LuSr11O24 (space group Amm2)
functional: HISS
theoretical gap between the highest occupied and lowest unoccupied levels: 3.995 eV
maximum site-projected spin moment: 0.502 μB

Cd5S2SeTe2 (space group Cm), neutral Se-on-S antisite defect (site 1 of 2), 30 atoms/cell
functional: N12
theoretical maximum gap around the Fermi energy: 0.487 eV
theoretical gap between the highest occupied and lowest unoccupied levels: 0.487 eV

ZrSc2O (space group Cmmm), (100) face, 4.8 Å thick film
functional: DFT (LDA)
density of states within about 0.2 eV of the Fermi energy: 1.099 states/eV per atom

SrAs2O6 (space group P63/mcm), (10-11) face, 3.9 Å thick film
functional: hybrid DFT (HSE06)
theoretical smallest valence-to-conduction band gap at the same k-point: 5.421 eV

BaMgSiS4 (space group P21/m), neutral Mg vacancy, 28-atom cell, from the pure elements
functional: r2SCAN+SOC
E_f: 3.98 eV

ScY4P5 (space group I4/m), neutral Li interstitial defect, 30 atoms/cell
functional: MGGAC
density of states within about 0.4 eV of the Fermi energy: 0.110 states/eV per atom

ZnIr2Sc3 (space group P4/mmm), (101) face, 6.1 Å thick film
functional: DFT (LDA)
remark: doubtful: it includes the strain energy of another functional's geometry
surface energy per unit area: 2.20 J m-2

PtTl2Cl4Br2 (space group I4/mmm)
functional: r2SCAN+SOC
remark: doubtful
mh* (harmonic average over directions): 1.807 m_e

Zr2CoGe2 (space group C2/m), Hf substituting for Zr (15-fold site), 25% Hf
functional: DFT-PBEsol
density of states within about 0.4 eV of the Fermi energy: 0.653 states/eV per atom

Cu8Ge (space group I4/mmm)
functional: vdW-DF3-opt1
density of states within about 0.2 eV of the Fermi energy: 0.288 states/eV per atom

RuSrTeO6 (space group P312), N replacing O, sublattice concentration 1/18
functional: PBE0
theoretical maximum gap around the Fermi energy: 2.510 eV
theoretical gap between the highest occupied and lowest unoccupied levels: 2.510 eV
net magnetic moment of the simulation cell (spin only): 5 μB
maximum site-projected spin moment: 1.333 μB

Fr2Se (space group Fm-3m), (110) face, 8.9 Å thick film
functional: HSEsol
theoretical electronic band gap: 1.75 eV

LiK5Sb2 (space group R-3m), (11-20) face, 11.9 Å thick film
functional: DFT-PBEsol
theoretical smallest valence-to-conduction band gap at the same k-point: 0.393 eV

Ga4NiCo2Ir (space group R-3m), (10-10) face, 4.7 Å thick film
functional: hybrid DFT (HSE06)
total magnetic moment per atom: 0.45 μB/atom

V3Ag2S6Se (space group P-62m), (10-10) face, 4.7 Å thick film
functional: DFT (LDA)
theoretical electronic band gap: 0.00 eV

Sc8As3Se4 (space group C2/m)
functional: PET-OMat-S (machine-learned potential)
formation energy per atom: -1.41 eV per atom

Zn2LaGeC (space group Cmcm)
functional: optPBE-vdW
theoretical electronic band gap: 0.00 eV

Ga3Al3N5P (space group P1)
functional: PET-OMat-S+D3(BJ) (machine-learned potential)
formation energy per atom: -0.85 eV per atom

CoRh4 (space group R-3m)
functional: DFT (r2SCAN)
remark: doubtful
lowest optical-branch frequency at the BZ center (negative for an imaginary mode): 57.29 cm^-1

Cu12AlLi3 (space group Im-3m)
functional: SevenNet-l3i5 (machine-learned potential)
average volume per atom: 12.1 Å³/atom

BaIr (space group P63/mmc), (10-10) surface, 11.3 Å film
functional: DFT-PBEsol
density of states within about 0.2 eV of the Fermi energy: 1.129 states/eV per atom

AlIn4P3Sb2 (space group I-4m2)
functional: BEEF-vdW
remark: doubtful: the gap is so narrow that the bands may be inverted
mh* (harmonic average over directions): 0.080 m_e

L10 NiFe (space group P4/mmm), W substituting for Fe, 1 in 16
functional: PBEsol+DMFT
largest long-lived d-shell local moment in the paramagnetic state: 2.292 μB
largest unscreened (instantaneous) d-shell local moment: 2.617 μB

RhNiF6 (space group R-3), neutral F-site vacancy, 32 atoms/cell
functional: hybrid DFT (HSE06)
remark: doubtful
theoretical maximum gap around the Fermi energy: 1.366 eV

Mg3Sr4 (space group Cmmm), Ag replacing Mg, sublattice concentration 1/12
functional: vdW-DF-C09
density of states within about 0.4 eV of the Fermi energy: 0.991 states/eV per atom

Bi2Ga3SbSe6Te3 (space group P31m)
functional: rev-vdW-DF2
density of states within about 0.4 eV of the Fermi energy: 0.160 states/eV per atom

Au3Sb2 (space group Pbam), (010) face, 16.8 Å thick film
functional: DFT-PBEsol
electron work function: 4.59 eV

Ga3AlP2As2 (space group P-1)
functional: HSEsol
theoretical electronic band gap: 1.03 eV

Au2IrMg3 (space group P4/mmm), (110) face, 8.8 Å thick film
functional: DFT (r2SCAN)
remark: doubtful
density of states within about 0.2 eV of the Fermi energy: 0.400 states/eV per atom

Ti3TaC2N2 (space group R-3m)
functional: SevenNet-l3i5 (machine-learned potential)
Hill-averaged shear modulus GH: 162.2 GPa
Hill Young's modulus EH: 414.5 GPa
elastic constant C11: 513.4 GPa
elastic constant C12: 209.7 GPa
elastic constant C13: 207.7 GPa
elastic constant C33: 519.7 GPa

Na2B2Se7 (space group P-1), neutral B-site vacancy, 44 atoms/cell
functional: hybrid DFT (HSE06)
theoretical maximum gap around the Fermi energy: 1.089 eV
theoretical gap between the highest occupied and lowest unoccupied levels: 1.089 eV
net magnetic moment of the simulation cell (spin only): 1 μB
maximum site-projected spin moment: 0.353 μB

Sn2PbTe3 (space group Immm)
functional: rev-vdW-DF2
remark: doubtful: it includes the strain energy of another functional's geometry
formation energy per atom: -0.34 eV per atom